PBEsol+DMFT at 600 K with a fixed double counting predicts that NdNiRu intermetallic (Imma) (remark: 4f levels left out) has a minimum of the magnetic-ion character at the VBM and at the CBM (DMFT, 0 if gapless or if the gap is set by a wide band) of 0.00 %.